Computed values

| crystal | space group | functional | result |
|---|---|---|---|
| BaRu(AsO4)2 | P-3 | r²SCAN | effective density of states for holes at T = 300 K 5.4e+20 cm⁻³; valence-band separation Ev1 − Ev2 within the VBM spin channel 1.71 eV; energy offset to the valence-band maximum of the other spin channel 0.59 eV |
| Ba2Cl2Te | P-3m1 | r2SCAN+rVV10 | atomic volume 36.6 Å3/atom |